Formula  System  Theory  Remark  Segregation energy from its most stable site in bulk CoSi2 (negative if bound) [eV]
interstitial C at the asymmetric 61.9° grain boundary (1 -5 5)/(-7 -1 1) (Σ17) in fluorite CoSi2  site ranked 2 of 107 from the most stable by a learned potential, 0.99 solute atoms per nm²  r²SCAN  not checked against measurements; may depend on the cell's size  -1.12